Within TPSSh, Mg2BiPO6 (space group Cmcm) is found to have a calculated widest band gap in the vicinity of the Fermi level of 4.733 eV and a calculated energy gap between occupied and unoccupied states of 4.733 eV.